Computed values

Formula, Symmetry, System, Functional, Remark, Result, measured
zinc-blende GaAs, F-43m, "Al substituting for Ga, 1 in 16", PBE, -, computed maximum gap around the Fermi energy 0.238 eV; computed HOMO-LUMO gap 0.238 eV, "undoped GaAs (zincblende, F-43m): band gap 1.43 eV"
germanium(IV) oxide, -, "thin (001)-oriented layer, thickness: approx. 11 Å", PBE, -, computed electronic band gap 2.04 eV, -
In2BrI, Amm2, -, PBEsol, -, hole effective mass mh* harmonically averaged over directions 0.212 mₑ; G_Hill 9.58 GPa; isotropic Young's modulus in the Voigt–Reuss–Hill (VRH) scheme 25.04 GPa; νH 0.307; longitudinal wave velocity of the polycrystalline aggregate 2.478 km s⁻¹, -
NbW2Mo2 (0 1 0) surface, Fmmm, 9.0-Å-thick slab, PBEsol, -, electron work function 4.71 eV, -
epsilon-titanium(II) oxide (10-11) surface, -, 7.1-Å-thick slab, MACE-MPA-0 (machine-learned potential), -, surface energy per unit area 1.19 J/m2, -
nickel monogermanide, -, "thin (100)-oriented layer, thickness: approx. 8 Å", optB86b-vdW, -, computed electronic band gap 0.00 eV, -
CuNi (1 1 0) surface, P4/mmm, 3.5-Å-thick slab, PBEsol, -, magnetic moment 0.32 μB/atom, -
Al3P2As (11-20) surface, P3m1, 9.9-Å-thick slab, MACE-MPA-0 (machine-learned potential), -, surface energy per unit area 0.77 J/m2, -
Si6CN7, Pm, dopants close together, PBEsol, -, shortest C–C distance 2.864 Å, -
Mg2CdAs2, P-4m2, -, PBE, -, electronic DOS in a window of about ±0.4 eV centered on the Fermi energy 0.166 states/eV per atom; G_Hill 25.45 GPa; isotropic Young's modulus in the Voigt–Reuss–Hill (VRH) scheme 66.27 GPa; single-crystal elastic constant C11 96.99 GPa; single-crystal elastic constant C12 33.19 GPa; single-crystal elastic constant C13 35.47 GPa, -
CaGa2P2 (11-20) surface, P63/mmc, 5.8-Å-thick slab, PBE, -, electron work function 4.24 eV, -
RuFeCl6, P-31m, "neutral point defect H_i, 24-atom simulation cell, with respect to the elemental phases", rev-vdW-DF2, -, formation enthalpy 0.03 eV, -
Mg3Zn3Al4N8, C2, -, PET-OMAD-S+D3(BJ) (machine-learned potential), doubtful: the cell and its end members may not have kept one structure, "energy of mixing ΔE_mix (reference states: Mg3Al2N4 and Zn3Al2N4, both in space group C2/c) 5.082 meV atom⁻¹", -
In2TeS2, Imm2, -, PBE, -, average volume per atom 31.0 Å3/atom, -
AuGa, Pnma, "(001) surface, 9.7 Å film", PET-OMAD-S (machine-learned potential), -, surface energy per unit area 0.95 J/m2, -
SnSi3C4, P-43m, "Al substituting for Sn, 1 in 4", PBEsol, -, lattice parameter a 4.497 Å; average distance from the dopant site to its 4 nearest neighbors 1.987 Å; relative change in volume per atom -1.739 %, -
SrSn2As2, R-3m, "neutral point defect Sn_i, referenced to the elemental phases, 35 atoms per supercell, biaxial ε∥ = +1.6% in (0001)", MACE-MPA-0 (machine-learned potential), -, formation enthalpy 2.12 eV, -
Hf3ZrO8, I-42m, -, PBE0@PBE, -, computed maximum gap around the Fermi energy 7.152 eV; computed HOMO-LUMO gap 7.152 eV, -
SiGe, Cm, "neutral point defect Si_Ge (site 1 of 6), 36-atom simulation cell", GFN1-xTB (tight binding), -, computed maximum gap around the Fermi energy 0.201 eV; computed HOMO-LUMO gap 0.201 eV, "Si0.5Ge0.5 (alloy, amorphous): optical gap 1.43 eV (film, hydrogenated a-Si,Ge:H, about 50 at.% Ge, magnetron sputtered, Tauc plot)"
gallium monoselenide (11-20) surface, P63/mmc, 7.7-Å-thick slab, PBE, "doubtful: the cells may differ in a second way, such as a distortion that only some of them made, so their differences needn't come from the stated change", ionization energy 4.97 eV, GaSe (phase not stated): ionisation energy 5.4 eV
ZnCdSe2, P-4m2, -, LDA, -, incompressibility 31 GPa, -
HPbOBr, Pnma, "(100) surface, 3.6 Å film", HSE06@PBE, -, computed minimum direct band gap 3.762 eV, -
Ta3VNb2N6, P31m, -, PBE, -, E_form -1.38 eV per atom, -
Bi2Sb2Se3Te3, -, "neutral Sb vacancy (next to 1 Se and 5 Te) in a sheet, 20-atom cell, from the pure elements", PBE, -, formation enthalpy 1.60 eV, -
Mg2STe, P3m1, "neutral point defect V_Te, 36-atom simulation cell", r2SCAN, -, "avg. 1NN radial relaxation around the defect (+ outward, − inward) -0.158 Å; largest displacement magnitude among host-lattice atoms 0.879 Å", -
TiRuO4, I41md, -, PBEsol, -, E_form -2.05 eV per atom, -
LiMgPdHg (1 1 0) surface, F-43m, 9.2-Å-thick slab, PBE, -, surface energy per unit area 0.83 J/m2, -
chalcopyrite CGSe (1 1 0) surface, -, 8.0-Å-thick slab, PBE, -, ionization energy 5.15 eV, -
Sc2InN3, C2/m, "neutral point defect V_N (next to 2 In and 4 Sc), 36-atom simulation cell", PBEsol, -, "avg. 1NN radial relaxation around the defect (+ outward, − inward) 0.049 Å; largest displacement magnitude among host-lattice atoms 0.138 Å", -
MgZr2O5 (0 0 1) surface, Cmcm, 15.6-Å-thick slab, HSE06@PBE, -, computed electronic band gap 5.35 eV, -
CoAs, Pnma, "(001) surface, 5.9 Å film", PBE, -, electronic DOS in a window of about ±0.2 eV centered on the Fermi energy 0.589 states/eV per atom; max. atomic spin moment ms 0.000 μB, -
Al4As3Bi, P3m1, -, PBEsol, -, lattice parameter a 4.118 Å; lattice constant c 13.59 Å, -